Simulation summary

The (101) facet of monoclinic La2Ba9S12 in C2/m, No. 12 (terminated by 2 S over Ba9La2S8) was studied in r²SCAN+rVV10, where its outer atoms move out from slab middle (S) equals -0.17 Å. Within r2SCAN meta-GGA, the (101) surface of L10 MnPd in P4/mmm (ending in MnPd over MnPd) is found to have an outer atoms move out from slab middle (Mn) of 0.03 Å and an outer atoms move out from slab middle (Pd) of -0.06 Å. Within r2SCAN meta-GGA, the (111) facet of C15 W2Hf in Fd-3m, No. 227 (terminated by a half-occupied layer of W over Hf) is found to have an outer atoms move out from slab middle (W) of -0.23 Å. The (101) facet of MnP-type rhodium germanide (terminated by Ge over Ge and 2 Rh) was studied in r2SCAN meta-GGA, where its outer atoms move out from slab middle (Ge) equals -0.10 Å. The (101) facet of orthorhombic cesium perrhenate (terminated by O over Cs) was studied in r2SCAN meta-GGA, where its outer atoms move out from slab middle (O) equals 0.11 Å. Within r2SCAN meta-GGA, the (20-1) surface of Ba2Cd(BO3)2 in C2/m (ending in O over B) is found to have an outer atoms move out from slab middle (O) of -0.65 Å. Within r2SCAN meta-GGA, the (101) facet of tetragonal Nb2La3N6 in I4/mmm, No. 139 (terminated by NbN over N) is found to have an outer atoms move out from slab middle (Nb) of -0.14 Å and an outer atoms move out from slab middle (N) of 0.09 Å. Within r2SCAN meta-GGA, the (10-11) facet of Chevrel-phase Mo6KS8 (terminated by a half-occupied layer of K over S) is found to have an outer atoms move out from slab middle (K) of -0.06 Å. Within r2SCAN meta-GGA, the (010) facet of orthorhombic TaZrCr2O8 in Cmmm, No. 65 (terminated by 2 O over Cr2ZrTaO4) is found to have an outer atoms move out from slab middle (O) of 0.03 Å. The (01-12) facet of rhombohedral MnGeB2O6 in R-3, No. 148 (terminated by B over O) was studied in r²SCAN+U, where its outer atoms move out from slab middle (B) equals -0.53 Å. The (10-11) surface of Cs3Cr2Br9 in P63/mmc (ending in Br over Cs) was studied in r²SCAN+U+rVV10, where its outer atoms move out from slab middle (Br) equals -0.03 Å. Within r2SCAN meta-GGA, the (011) surface of ZrNb2C2 in Immm (ending in Nb over C) is found to have an outer atoms move out from slab middle (Nb) of -0.13 Å.